Calculated properties

- amorphous GaZnO_x (Ga/Zn = 1/1), O atom (neighbours Zn at 1.94 Å (which has 4 O), Zn at 2.03 Å (4 O), Zn at 2.03 Å (4 O), Zn at 2.06 Å (3 O); 2.98 Å from the defect) at interstitial H (charge -1; as H on metal; nearest metals Zn at 1.7 Å, Zn at 1.8 Å, Zn at 2.3 Å, Zn at 2.4 Å and Zn at 2.7 Å): LAK on r2SCAN geometries (remark: such values missed their lab check; a learned potential made the glass; usually not the lowest form at this charge; includes a lasting rearrangement of the glass) C_Q(¹⁷O) -2.54 MHz, asymmetry parameter η of the electric field gradient tensor 0.59
- beta-Ga₂O₃ (010) (clean surface), Mo atom (bonded to 2 O and 2 Cl, and to 2 O of the surface) of intact adsorbed MoO2Cl2, at a coverage of 0.73/nm²: r2SCAN ΔSCF on r2SCAN+rVV10 geometries (remark: its lab check passed, but had no case like this; the surface is metastable, as it has a lower form; its calibration, in a metal, may not carry over; at best metastable, as a reacted form is lower; less sure, as electrons probably drifted into a level that the hole pulls down; functionals disagree widely; less sure for a transition metal in a compound) Mo 3d5/2 core ionization energy (relative to the vacuum level of the surface with no adsorbate, calibrated using one experimental peak) 238.27 eV
- amorphous InGaZnO4 of low density (5.24 g/cm³), Zn atom (bonded to 4 O and 1 H; to 4 O without the defect; 1.77 Å from the defect) at an O vacancy with one H 2.6 Å away (charge -1; as H on metal; the missing O was bonded to 2 In and 2 Zn; the metals nearest to the vacant site are In at 1.6 Å, In at 2.0 Å, Zn at 2.2 Å, Zn at 2.3 Å and Ga at 3.4 Å): HSE06 on r2SCAN geometries (remark: such values missed their lab check; a learned potential made the glass; metals trap two of the electrons, and in HSE06 such forms are almost never as stable as charge +1) nuclear quadrupole coupling constant C_Q of ⁶⁷Zn 31.6 MHz
- amorphous indium tungsten oxide (In:W = 14:1 in atomic ratio) with interstitial hydrogen, 156-atom cell, configuration 6: HISS (remark: a learned potential made the glass; not checked against measurements) energy below the CB edge at which the formation energies of the most stable +1 site and the most stable -1 site cross (hydride only for charge -1) -0.92 eV, energy separation EC − ET for the +1/-1 transition between the lowest-energy sites of the two charge states -0.72 eV
- reaction HCOOH* → CHOH* + O* on Ir(211) precovered with 1.6 hfac per nm², 1.82 nm² cell, hfac: hexafluoroacetylacetonate: optB88-vdW//rev-vdW-DF2 (remark: the same calculation in rev-vdW-DF2 missed its lab check on clean surfaces' barriers) activation energy from the adsorbed reactant 0.95 eV, reverse activation barrier from the separately adsorbed products 1.00 eV
- amorphous GaZnO_x (Ga/Zn = 2/1), O atom (bonded to 2 Ga and 1 Zn; 2.69 Å from the defect) at an O vacancy with one H 4.1 Å away (charge -1; as H on metal; the missing O was bonded to 2 Ga and 1 Zn; the metals nearest to the vacant site are Zn at 1.3 Å, Ga at 1.4 Å, Ga at 2.5 Å, Ga at 3.3 Å and Ga at 3.7 Å): HSE06 on r2SCAN geometries (remark: such values missed their lab check; a learned potential made the glass; metals trap two of the electrons; includes a lasting rearrangement of the glass) C_Q(¹⁷O) 3.83 MHz
- aluminum nitride (AlN), Mn_Al defect, charge q = +2, electron spin 1, symmetry ≈ C_3v: r2SCAN on HSE06 geometries total aluminum spin population 0.09 electrons, total manganese spin population 1.95 electrons, total nitrogen spin population -0.04 electrons
- reaction Ru(C2H5)Cp(CO)2(g) + 5/2 HCHO(g) → Ru(s) + 7/2 C2H2(g) + 9/2 CO(g) + 4 H2(g): CCSD(T) with measured sublimation enthalpies 298 K reaction enthalpy 8.28 eV